gaseous Zr(NHMe)(NMe2)3, name: tris(dimethylamido)(methylamido)zirconium; binary-encounter-Bethe (BEB) theory on G0W0 levels//ωB97X-D3(BJ) (remark: not checked against measurements); total ionization cross section at an incident electron energy of 50 eV: 36.4 Å²; total ionization cross section at an incident electron energy of 70 eV: 38.2 Å²; total ionization cross section at an incident electron energy of 100 eV: 37.0 Å²; total ionization cross section at an incident electron energy of 200 eV: 29.2 Å²; total ionization cross section at an incident electron energy of 500 eV: 17.0 Å²; total ionization cross section at an incident electron energy of 1000 eV: 10.3 Å²
gaseous InH(NMe3), name: hydrido(trimethylamine)indium; binary-encounter-Bethe (BEB) theory on G0W0 levels//ωB97X-D3(BJ) (remark: not checked against measurements); total ionization cross section at an incident electron energy of 50 eV: 16.5 Å²; total ionization cross section at an incident electron energy of 70 eV: 17.2 Å²; total ionization cross section at an incident electron energy of 100 eV: 16.6 Å²; total ionization cross section at an incident electron energy of 200 eV: 13.1 Å²; total ionization cross section at an incident electron energy of 500 eV: 7.80 Å²; total ionization cross section at an incident electron energy of 1000 eV: 4.77 Å²
gaseous MnCp(C2Me2)(CO), name: (2-butyne)(carbonyl)(cyclopentadienyl)manganese; binary-encounter-Bethe (BEB) theory on G0W0 levels//ωB97X-D3(BJ) (remark: not checked against measurements; a ground state's spin is unsure); total ionization cross section at an incident electron energy of 50 eV: 28.3 Å²; total ionization cross section at an incident electron energy of 70 eV: 30.2 Å²; total ionization cross section at an incident electron energy of 100 eV: 29.7 Å²; total ionization cross section at an incident electron energy of 200 eV: 24.2 Å²; total ionization cross section at an incident electron energy of 500 eV: 14.6 Å²; total ionization cross section at an incident electron energy of 1000 eV: 8.93 Å²
gaseous Ru(CO)(NH3), name: ammine(carbonyl)ruthenium; binary-encounter-Bethe (BEB) theory on G0W0 levels//ωB97X-D3(BJ) (remark: not checked against measurements); total ionization cross section at an incident electron energy of 50 eV: 15.0 Å²; total ionization cross section at an incident electron energy of 70 eV: 15.6 Å²; total ionization cross section at an incident electron energy of 100 eV: 15.1 Å²; total ionization cross section at an incident electron energy of 200 eV: 12.1 Å²; total ionization cross section at an incident electron energy of 500 eV: 7.24 Å²; total ionization cross section at an incident electron energy of 1000 eV: 4.41 Å²